DFT results

compound & symmetry & functional & lowest optical phonon at the zone centre (negative if imaginary) [cm⁻¹] \\
\hline
Mg2 Pt4 Si3 Ta1 & P-4m2, tetragonal & PET-OMat-S (machine-learned potential) & 42.32 \\